compound  space group  system  functional  result
Y4MgZn  P4/mmm  -  PBEsol  lowest optical phonon at the zone centre (negative if imaginary) 68.77 cm⁻¹
Cd2LaS3  P-3m1  -  HSE06  lowest optical phonon at the zone centre (negative if imaginary) 54.32 cm⁻¹
AgH4MoNO4  I-4  -  rVV10  lowest optical phonon at the zone centre (negative if imaginary) -122.6 cm⁻¹
BaSr4N2Te2  C2/m  -  HSE06  lowest optical phonon at the zone centre (negative if imaginary) 52.38 cm⁻¹
ScZr2MgN  P4/mmm  +2.4% biaxial strain in the (001) plane, other dimensions held  r²SCAN  lowest optical phonon at the zone centre (negative if imaginary) 173.8 cm⁻¹
NiAs-type niobium monosulfide  P6_3/mmc  -2% uniaxial strain along [1-100]  HSE06  lowest optical phonon at the zone centre (negative if imaginary) 147.2 cm⁻¹
KMg4Sb3  P4/mmm  -  PET-MAD-S 1.6+D3(BJ) (machine-learned potential)  lowest optical phonon at the zone centre (negative if imaginary) 60.74 cm⁻¹
half-Heusler HfPtGe  F-43m  -  PBEsol  lowest optical phonon at the zone centre (negative if imaginary) 173.0 cm⁻¹; mean electronic relative permittivity 16.85; mean lattice thermal conductivity at 300 K 18.50 W/(m K); mean lattice thermal conductivity at 300 K with a single isotope of each element 19.03 W/(m K); long-wavelength refractive index (mean over directions) 4.105; birefringence (extraordinary less ordinary index) 0.000
Ge2Si3C2  R3m  at 4 GPa  r²SCAN  lowest optical phonon at the zone centre (negative if imaginary) 54.26 cm⁻¹
CaB2GeO6  R-3  -  B3LYP  lowest optical phonon at the zone centre (negative if imaginary) 185.8 cm⁻¹
famatinite Cu3SbS4  I-42m  -  SevenNet-l3i5 (machine-learned potential)  lowest optical phonon at the zone centre (negative if imaginary) 59.88 cm⁻¹
WNi8  I4/mmm  -  PBEsol  lowest optical phonon at the zone centre (negative if imaginary) 151.7 cm⁻¹
Sc5AgS8  F-43m  -  PET-MAD-S 1.6 (machine-learned potential)  lowest optical phonon at the zone centre (negative if imaginary) 78.39 cm⁻¹
stannite-type Cu2ZnGeTe4  -  -3% uniaxial strain along [110]  r²SCAN  lowest optical phonon at the zone centre (negative if imaginary) 54.47 cm⁻¹
P2Se  P2_1/m  -1.5% biaxial strain in the (001) plane  rVV10  lowest optical phonon at the zone centre (negative if imaginary) 63.70 cm⁻¹
Heusler FeCo2Ge  -  -  MACE-MPA-0 (machine-learned potential)  lowest optical phonon at the zone centre (negative if imaginary) 191.0 cm⁻¹
Mg6NiPtPd4  I4/mmm  -0.8% uniaxial strain along [001]  PBEsol  lowest optical phonon at the zone centre (negative if imaginary) 83.27 cm⁻¹
AlB2-type NbB2  P6/mmm  +1.6% biaxial strain in the (10-10) plane  PET-OMAD-S (machine-learned potential)  lowest optical phonon at the zone centre (negative if imaginary) 375.7 cm⁻¹
LaCuZnGa2  I-4m2  -  HSEsol  lowest optical phonon at the zone centre (negative if imaginary) 62.73 cm⁻¹
RuCuGaAl  F-43m  -  HSE06  lowest optical phonon at the zone centre (negative if imaginary) 138.9 cm⁻¹
Ag2HgZrS2TeSe  P1  -  r²SCAN  lowest optical phonon at the zone centre (negative if imaginary) 18.78 cm⁻¹
Li2Cd2PSb  R3m  -  SevenNet-0 (machine-learned potential)  lowest optical phonon at the zone centre (negative if imaginary) 49.61 cm⁻¹
GaAl2BP4  R3m  +2.4% biaxial strain in the (0001) plane, other dimensions held  PBEsol  lowest optical phonon at the zone centre (negative if imaginary) 76.02 cm⁻¹
Fe2PtPd  P4/mmm  +2.4% biaxial strain in the (001) plane  HSE06  lowest optical phonon at the zone centre (negative if imaginary) 118.7 cm⁻¹